First-principles data

V (space group Im-3m) (+0.75% uniaxial strain along [111]) was studied in HSE06 (remark: doubtful: the average over energy may be far from the value at the Fermi level itself, and can even change the other way), where its density of states within about 0.2 eV of the Fermi level equals 1.322 states/eV per atom.
Within r2SCAN, Hf3TiN (space group Pm-3m) is found to have a density of states within about 0.2 eV of the Fermi level of 0.943 states/eV per atom.